Formula	Symmetry	Method	Result	observed
B2 Ba2 Fe1 O6	P-1	r2SCAN+U	critical temperature for antiferromagnetic order 11 K; TMF 22 K; θCW -25 K; magnon band width 3.0 meV; maximum spin-wave velocity 2.1 km s⁻¹; min. magnon speed 0.54 km s⁻¹	-
Ba2 Br1 Fe1 O3	P4/nmm	r2SCAN	critical temperature for antiferromagnetic order 283 K; TMF 640 K; θCW -610 K; magnon band width 70 meV; maximum spin-wave velocity 31 km s⁻¹	-
MnF2	Pbcn	r2SCAN+U	critical temperature for antiferromagnetic order 61 K; TMF 79 K; θCW -68 K; magnon band width 8.7 meV; maximum spin-wave velocity 2.9 km s⁻¹	MnF2 (P42/mnm): Curie-Weiss temperature -80 K (approximate, magnetic susceptibility); MnF2 (phase not stated): Néel temperature 67 K (body-centred tetragonal magnetic ion lattice)
Co1 Ge2 O7 Sr2	P-42_1m	r2SCAN+U	critical temperature for antiferromagnetic order 5.8 K; TMF 11 K; θCW -11 K; magnon band width 1.9 meV; maximum spin-wave velocity 1.1 km s⁻¹; min. magnon speed 0.18 km s⁻¹	Néel temperature 6.5 K